Computed values

Within DFT-PBE, the (11-20) surface of PbSi2 (P3m1) (6.3 Å film) is found to have a mean nearest-neighbor separation of 2.528 angstrom, a distance between the top and bottom atomic planes of the slab of 5.288 angstrom and a shortest interatomic distance of 2.332 angstrom.
Within DFT-PBEsol, a thin (010)-oriented layer of HfO₂ (≈8 Å thick, Hf → Zr substitution at the outermost Hf sites) is found to have a mean nearest-neighbor separation of 2.011 angstrom, a z_max − z_min of the atomic positions of 6.780 angstrom and a shortest interatomic distance between a substituted site and the remainder of the film of 1.925 angstrom.